GGA-PBEsol predicts that Ge on Cu's site in theta-CuAl2 in I4/mcm (remark: not checked against measurements) has a formation energy change ΔE_form for a -1.5% hydrostatic change in cell volume of 84 meV, a formation energy change ΔE_form for a +1.5% hydrostatic change in cell volume of -82 meV, a ΔE_f at -2% biaxial strain in the (001) plane of 120 meV, a ΔE_f at +2% biaxial strain in the (001) plane of -49 meV, a formation energy relative to the unstrained crystal at -1% strain under [100] uniaxial stress of 15 meV and a formation energy relative to the unstrained crystal at +1% strain under [100] uniaxial stress of -4 meV. HSE predicts that an Al atom (bonded to 4 O at 1.74 to 1.79 Å; 4.9 Å into the amorphous Al2O3 from the interface) in a stack of Al2O3 on Ge(001) (remark: one small model of the interface) has a ground-state intrinsic atomic orbital charge q_IAO of Al of 1.39 e. GGA-PBEsol predicts that vacancy-assisted diffusion of substitutional ruthenium on aluminum sites in fcc aluminium (path: the lowest for long-range travel) (remark: a rival form or path lies close; it may have changed its form; this method missed its lab check) has an E_m at -2% biaxial (111) in-plane strain, most favourable orientation of 1.929 eV and an E_m at +2% biaxial (111) in-plane strain, most favourable orientation of 1.561 eV. r²SCAN molecular dynamics gives one impact of a neutral 15 eV He atom on pristine tungsten (100) surface (incident along the normal, on a line that passes 1.08 Å from W at the top and 1.44 Å from W 1.5 Å below the top, slab at 0 K, depths below the host's highest atom, negative above it) (remark: one trajectory, not a mean) a kinetic energy of the target slab 0.5 fs into the simulation of 0.00 eV, a kinetic energy of the target slab 2.9 fs into the simulation of 0.00 eV, a kinetic energy of the target slab 5.3 fs into the simulation of 0.00 eV, a kinetic energy of the target slab 7.8 fs into the simulation of 0.00 eV, a kinetic energy of the target slab 10.5 fs into the simulation of 0.02 eV and a kinetic energy of the target slab 13.6 fs into the simulation of 0.18 eV. RPBE-D3//r²SCAN+rVV10 predicts that F2 adsorbed on amorphous Al2O3 with 7.2 F per nm² (coverage 0.90 per nm², reacted: split into 2 × F (on Al), 1 F-F bond opened) (remark: not checked against measurements; one small patch, and a learned potential made the glass; the surface is metastable, as it has a lower form; other products may be lower) has a ΔE_ads, reactive, from the gas phase (exothermic < 0) of -2.69 eV. ωB97X-D3(BJ) predicts that gaseous IrBr4 (name: iridium tetrabromide) (remark: a ground state's spin is unsure) has a charge on the Ir atom from Hirshfeld population analysis (HPA) of 0.24 e, a Hirshfeld net atomic charge on each bromine of -0.06 e, a Hirshfeld spin population on the Ir atom of 0.66 and a Hirshfeld spin population on each Br atom of 0.09. r²SCAN gives grain boundary diffusion of Au along the Σ5 (310)[001] symmetric tilt grain boundary in fcc Cu (remark: this method missed its lab check) an E_a along [001], with any defect formation energy included of 1.45 eV, an E_a along [1-30], with any defect formation energy included of 1.61 eV, an activation energy difference relative to bulk diffusion, along the easiest direction of -0.34 eV and an activation energy of the triple product sδD_gb minus that of bulk diffusion (easiest direction) of -1.02 eV. r²SCAN gives a substitutional calcium impurity at the carbon site (Ca_{C}) in 4H-carborundum (on the 2b site with 4 Si neighbours at a mean 1.88 Å) (remark: this charge state isn't settled) a distance between Ca and its nearest neighbor C in the 0 charge state of 2.23 Å and an off-center displacement of Ca (charge state 0) of 1.49 Å. ωB97M-V//PBE0-D3(BJ) predicts that gaseous Mo(OtBu)4 (remark: a ground state's spin is unsure) has a singlet–triplet gap, E(triplet) − E(singlet) of 3.7 kJ mol⁻¹. PBE0-D3(BJ)/SMD//B3LYP-D4 predicts that the breaking of the Si-N bond by OH⁻(aq) in SiN_x modeled as the cluster Si(OH)3-NHSiH3 (3 further explicit waters, etchant at 1 mol/L, an alternative to the lowest path found, associative path) (remark: this method missed its lab check; ωB97M-V's Si-N barriers are far below those from measured etch rates) has a ΔG‡(25 °C, largest rise from reactants or any earlier minimum) of 63.5 kJ mol⁻¹. ωB97M(2)//PBE0-D3(BJ) gives the gas-phase reaction TiCl3(OEt) → TiCl3 + OEt (remark: not checked against measurements) an enthalpy of bond dissociation at 298 K of 406.1 kJ mol⁻¹. r²SCAN+rVV10 predicts that the etch step CH3F(g) → CH3 (on 1 Al and 2 Ni) + F (on 1 Al) (CH3F breaking its C-F bond) on clean NiAl(110) surface (0.92 nm² cell) (remark: not checked against measurements) has an activation barrier relative to the adsorbed state of 0.77 eV, an energy of the transition state relative to the isolated reactants of 0.46 eV, a reverse barrier of 2.19 eV and an overall barrier height, max(E_j − E_i) for state j after state i of 0.77 eV. r²SCAN gives interstitial H near the interface of Si4O5N2 on Si(001) (8.2 Å into the Si from interface 2, bonded to 2 Si at charge +1, bonded to 1 Si at charge -1) (remark: one site in one model; the same calculation in HSE06 missed its lab check) a U_eff = E(q+1) + E(q−1) − 2E(q) at q = 0 of 0.02 eV. HSE06 on r²SCAN geometries predicts that an In atom (bonded to 5 O; 2.97 Å from the defect) at an O vacancy (charge +2; the missing O was bonded to 1 Ga and 2 Zn; nearest metals Ga at 2.5 Å, Zn at 2.8 Å, Zn at 2.9 Å, In at 3.0 Å and Ga at 3.7 Å) in low-density amorphous InGaZnO4 (4.75 g/cm³) (remark: such values missed their lab check, which had only other elements; a learned potential made the glass) has a nuclear quadrupole interaction constant C_Q(¹¹⁵In) of -195 MHz. r²SCAN predicts that HfO2 with the monoclinic P21/c structure, Ca acceptors on 3.12% of the cation sublattice, O-site vacancies (1.56%) providing charge compensation (clamped to the polar phase's (001) plane at 0% biaxial strain, in its own lowest orientation, one quasi-random Hf31CaO63 cell) (remark: not checked against measurements) has a calculated E_gap (counting any defect levels) of 4.39 eV. ωB97M-V//ωB97X-D3(BJ) gives gaseous Fe(CO)3(N2) (name: tricarbonyl(dinitrogen)iron) a ground state multiplicity M of 3. PBEsol ΔSCF on r²SCAN+rVV10 geometries gives an O atom (in C2F3O2; bonded to C, and to Ir of the surface; one of 2 alike) of reacted CF3COOH (split into C2F3O2 (on Ir) and H (on O)) on Ir(111) with a quarter monolayer of O adsorbed at fcc hollows in a (2×2) pattern (coverage 0.98 per nm²) (remark: not checked against measurements; other products may be lower) an O 1s binding energy shift relative to O bonded to C in gas-phase CF3COOH (work function of the adsorbate-free surface added) of -1.85 eV. r²SCAN predicts that the nitrogen–silicon complex (N_{O}–Si_{Hf}) in monoclinic hafnium(IV) oxide (charge -1, on the O site with 4 Hf at 2.14 to 2.25 Å) (remark: such values missed their lab check) has an O 1s BE(defective) − BE(pristine), initial state only, single atom, higher-valued of 2 kinds of site at 3.1 Å from the defect centre of -0.14 eV, an initial-state O 1s BE shift vs. pristine bulk (one atom, 3.4 Å from defect center) of -0.16 eV, an initial-state O 1s BE shift vs. pristine bulk (one atom, 3.6 Å from defect center) of -0.35 eV, an initial-state O 1s BE shift vs. pristine bulk (one atom, 3.9 Å from defect center) of -0.23 eV, an initial-state O 1s BE shift vs. pristine bulk (one atom, 4.7 Å from defect center) of -0.43 eV and an initial-state O 1s BE shift vs. pristine bulk (one atom, 5.0 Å from defect center) of -0.40 eV. rev-vdW-DF2 gives the reaction SiBr2Cl* → SiBr2* + Cl* on Si-terminated C54-TiSi2(111) (remark: this method missed its lab check) a transition-state energy relative to the adsorbed reactant of 0.21 eV. ωB97M-V//ωB97X-D3(BJ) predicts that the reaction SiCl3(OSiH3)(g) + e⁻ → SiCl3⁻(g) + SiH3O(g) (remark: not checked against measurements) has a thermochemical onset at 0 K of 2.77 eV. transition-state theory on HSE06-D3(BJ)//r²SCAN+rVV10 gives the reaction SiHCl3(g) → SiHCl2* + Cl* (dissociative adsorption) at the two atoms of one dimer (bare Si and bare Si) on Si(001)-(2×1):H with one Sb atom in the nearest like top-layer position not directly bonded to the reaction site, which is itself not part of the H coverage (no H on Sb, 2.36 nm² cell) (remark: r2SCAN+rVV10 missed its lab check on barriers) a lg(k/s⁻¹), adsorbed state → TS, at 800 °C of 11.2 and a lg(k/s⁻¹), adsorbed state → TS, at 1000 °C of 11.3. rev-vdW-DF2//r²SCAN+rVV10 predicts that the reaction YCl3* + NH3(g) → YCl3(NH3)* at a top Y atom (originally bonded to 5 O) on bare bixbyite Y2O3(111) (1.94 nm² cell) (remark: not checked against measurements; a state may be metastable) has a ΔE of ligand uptake of -0.03 eV. optB88-vdW//rev-vdW-DF2 gives *RuO2 → *RuO + *O on Ru(0001) predosed with oxygen to 3.9 atoms nm⁻² (1.02 nm² cell) (remark: this method puts whole depositions too far uphill; the layer rearranges into a higher form than its reference, and a lower one may exist) a reaction energy with each species adsorbed separately of 0.23 eV. r²SCAN predicts that C on O's site next to interstitial H in HfZrO4 in Pc (polar orthorhombic phase, Hf and Zr in alternate (001) planes, charge +1, at a 3-fold site of O, C1 symmetry, local vibrational mode: the 3rd highest of 4, a bend or wag of H across its bond to C) (remark: the structure may be metastable in r2SCAN) has a harm. freq. of 872 cm^-1 and a harmonic wavenumber ν̃ with the defect's carbon-12 atom replaced by carbon-13 of 860 cm^-1. optB88-vdW//rev-vdW-DF2 gives the RhSi(011) surface reaction cyclo[CH(SiH)CHCHCHCH]* → cyclo[CH(Si)CHCHCHCH]* + H* (MnP-type phase, silicon termination, unit cell with b < a < c) (remark: the same calculation in rev-vdW-DF2 missed its lab check) a transition-state energy relative to the adsorbed reactant of 0.48 eV. scalar-relativistic ωB97M-V predicts that a single gas-phase pair of neutral Xe and Ta atoms (lowest electronic state found, classical scattering by the repulsive part of the potential, by centre-of-mass energy) (remark: not checked against measurements) has a σ_m at 100 eV of 6.04 Å², a σ_m at 300 eV of 3.80 Å², a σ_m at 1000 eV of 2.14 Å² and a σ_m at 3000 eV of 1.20 Å². r²SCAN ΔSCF gives an oxygen interstitial defect (O_{i}) in zinc-blende GeSi (an ordered alloy, charge 0, atom: Ge with 1 O at 1.80 Å and 3 Si at 2.37 Å, 1.8 Å from the defect) (remark: such values missed their lab check; one k-point can split like atoms by about 0.3 eV) an initial-state contribution to the Ge 2p core-level shift relative to the perfect crystal of 0.13 eV and a final-state contribution to the Ge 2p core-level shift relative to the perfect crystal of 0.24 eV. HSE gives an N vacancy near the SiO2/polar-GaN interfaces (1.3 Å into the GaN from interface 1, the Ga face, (0001), of GaN against SiO2, at a site bonded to 4 Ga) (remark: one site in one model; the defect moves or rebonds away from this site; includes a wider rearrangement of the stack; not converged with the cell's size; this method missed its lab check) a +3/+1 trap level above the GaN valence band edge of 1.79 eV, a trap level (+3/+1) below E_C of GaN of 1.42 eV, an E_t − E_v (+3/+1), a-SiO2 of 2.83 eV and a CTL (+3/+1) depth below the a-SiO2 CBM of 4.65 eV. HSE gives a substitutional tantalum atom (Ta_{Si}) in diamond cubic elemental silicon in Fd-3m (charge 0, spin 1/2, about D2d symmetry, nucleus: Si with 4 Si at 2.36 Å, 6.66 Å from the atom with the most spin, mean of 8 alike) (remark: the isotropic part lacks core polarization) a weakest principal silicon-29 hyperfine coupling of -1.16 MHz, a middle principal silicon-29 HFC value by magnitude of -1.22 MHz and a ²⁹Si principal hyperfine coupling constant of largest magnitude of -1.35 MHz. r²SCAN ΔSCF predicts that a substitutional lanthanum impurity at the zirconium site (La_{Zr}) in monoclinic zirconium(IV) oxide in P2_1/c (charge -1, atom: Zr with 7 O at 1.98 to 2.27 Å, 4.0 Å from the defect) (remark: such values missed their lab check, which had only other elements) has a Zr 3d core-electron binding energy shift (ΔCEBE) relative to the pristine lattice of -0.30 eV, an initial-state contribution to the Zr 3d core-level shift relative to the perfect crystal of -0.30 eV and a final-state contribution to the Zr 3d core-level shift relative to the perfect crystal of 0.00 eV. rev-vdW-DF2 gives Zn(C2H5)2 adsorbed on Mo(110) precovered with 8.0 Cl per nm² (1.12 nm² cell) (remark: the layer rearranges into a higher form than its reference, and a lower one may exist) a shortest interfacial Zn–Mo bond, adsorbate Zn to surface Mo of 2.79 Å, a shortest interfacial C–Mo bond, adsorbate C to surface Mo of 2.32 Å, a shortest interfacial H–Mo bond, adsorbate H to surface Mo of 1.98 Å, a r_max(Zn–C), adsorbate-internal bonds of 2.17 Å, a length of the longest C-C bond within the adsorbed species of 1.53 Å and a C–H bond length in the adsorbate of 1.17 Å. r²SCAN+rVV10 gives polar orthorhombic Hf0.5Zr0.5O2 (space group 29) with cation-site Gd at 6.25% and compensating O vacancies on 1.56% of the O sublattice ((111) film at -3% biaxial strain, one quasi-random Hf15Zr15Gd2O63 cell, single domain, axis 1 the long one and 3 along the polarization as counted from fluorite) (remark: not checked against measurements) a d33,f (clamped film, out-of-plane) of -5.68 pm/V.